Calculated properties

HfO2(-111) (monoclinic, hydroxylated, 2.3 terminal OH nm⁻² + 2.3 bridging OH nm⁻²), surface Hf atom (bonded to 6 O, and to O of the adsorbate; 1.9 Å below the adsorbate-free surface's top heavy atom; one of 2 alike) beside intact adsorbed tricarbonyl(2,3-dimethylbutadiene)ruthenium, areal coverage of 0.76 per square nanometer / r²SCAN on r²SCAN+rVV10 geometries / initial-state Bader charge of Hf (no core hole) 2.65 e / Bader charge on Hf in the core-hole state, including the charge of the hole 2.79 e / range (max − min) of Hf 4f7/2 shifts over like atoms in the initial-state approximation 0.12 eV